Calculated properties

When the Be$_\text{Si}$–Mg$_\text{Si}$ pair in 4H-SiC (4H polytype, charge -1, spin 1/2, on the hexagonal site of Si and the hexagonal site of Si, about C1 symmetry, nucleus: C with 3 Si at 1.83 to 1.85 Å and 1 Mg at 2.12 Å, 3.38 Å from the atom with the most spin) is calculated with PBEsol on HSE06 geometries (remark: may be spin-contaminated), the isotropic ¹³C hyperfine coupling constant is 12.2 MHz, the axial component b of the carbon-13 hyperfine tensor (A∥ = a + 2b) is 12.1 MHz and the Voronoi atomic spin population ρ is 0.124 electrons. When the B$_\text{C}$–Ge$_\text{C}$ pair in cubic diamond (C) (charge 0, spin 1/2, about C3v symmetry, nucleus: C with 3 C at 1.51 to 1.52 Å and 1 Ge at 1.78 Å, 2.97 Å from the atom with the most spin, mean of 3 alike) is calculated with DD-PBE0 on HSE06 geometries, the isotropic ¹³C hyperfine coupling constant is 4.09 MHz, the axial component b of the carbon-13 hyperfine tensor (A∥ = a + 2b) is 3.96 MHz and the Voronoi atomic spin population ρ is 0.028 electrons.